## Cd2SSe (Pmn2_1)
DFT (LDA) results
a-axis lattice constant: 4.150 Å
lattice parameter b: 7.201 Å
cell length c: 6.773 Å
crystallographic density Dx: 5.511 g/cm3
⟨dNN⟩: 2.514 Å
d_min(Se–first shell): 2.581 Å

## InAs (F-43m), at 3 GPa
DFT-PBEsol results
a-axis lattice constant: 5.984 Å
crystallographic density Dx: 5.883 g/cm3
⟨dNN⟩: 2.591 Å
mean In-site bond distance (CN = 4): 2.591 Å
expt.: InAs (cubic, F-43m) at ambient pressure: a = 6.058 Å; InAs (zincblende, F-43m) at ambient pressure: density = 5.667 g/cm³